VSi2 (P6222), H migration by the interstitial mechanism, at the highest saddle for diffusion in three dimensions, H next to 2 Si and 1 V
functional: r²SCAN
minimum H-Si distance: 1.61 Å
minimum H-V distance: 1.64 Å
distance between the H atom and the closest Si site of the perfect lattice: 1.37 Å
jump length of H: 1.95 Å

TiSi (Pnma), H migration by the interstitial mechanism, at the highest saddle for diffusion along [010], H next to 1 Si and 2 Ti
functional: r²SCAN
minimum H-Si distance: 1.70 Å
minimum H-Ti distance: 1.71 Å
distance between the H atom and the closest Si site of the perfect lattice: 1.64 Å
jump length of H: 2.51 Å

TiSi2 (Cmcm), H in an interstitial position, another low-energy site, H with 2 Si and 2 Ti neighbors, 1.56 Å from the nearest ideal Si lattice position
functional: r²SCAN
minimum H-Si distance: 1.71 Å
minimum H-Ti distance: 1.91 Å